Computed values

crystal; symmetry; method; result; experiment
intermetallic Ti3In; I4/mmm; DFT-r2SCAN; "ρ 5.88 g cm⁻³; decomposition energy (negative if stable) -21 meV/atom; cohesive energy of the solid 4.31 eV atom⁻¹; density of states at the Fermi level 0.62 per eV per atom"; -
hafnium ruthenium antimonide Hf6RuSb2; P-62m; DFT-r2SCAN; "ρ 12.45 g cm⁻³; decomposition energy (negative if stable) 15 meV/atom; cohesive energy of the solid 6.05 eV atom⁻¹; density of states at the Fermi level 0.64 per eV per atom"; -
tungsten manganese germanide W2Mn3Ge; P63/mmc; DFT-r2SCAN; "ρ 12.60 g cm⁻³; cohesive energy of the solid 4.89 eV atom⁻¹; density of states at the Fermi level 0.744 per eV per atom"; -
TeO3; Pnnm; r2SCAN+rVV10; "ρ 6.25 g cm⁻³; cohesive energy of the solid 3.73 eV atom⁻¹"; TeO3 (α): density 5.07 g/cm³
niobium iridium boride Nb2IrB2; Cmmm; DFT-PBEsol; "ρ 11.27 g cm⁻³; decomposition energy (negative if stable) 65 meV/atom; density of states at the Fermi level 0.46 per eV per atom"; -
Mo2Ni3P; R-3m; DFT-r2SCAN; "ρ 9.34 g cm⁻³; decomposition energy (negative if stable) -6 meV/atom; cohesive energy of the solid 5.09 eV atom⁻¹; density of states at the Fermi level 0.65 per eV per atom"; Mo2Ni3P (MgZn2 type, P63/mmc): density 9.15 g/cm³ (X-ray density, X-ray diffraction)
niobium nitride Nb3N2; P63/mmc; r2SCAN+rVV10; "ρ 8.22 g cm⁻³; decomposition energy (negative if stable) 170 meV/atom; cohesive energy of the solid 7.04 eV atom⁻¹; density of states at the Fermi level 0.27 per eV per atom"; -
Ta4CO; P-3m1; DFT-r2SCAN; "ρ 15.21 g cm⁻³; cohesive energy of the solid 7.90 eV atom⁻¹; density of states at the Fermi level 0.363 per eV per atom"; -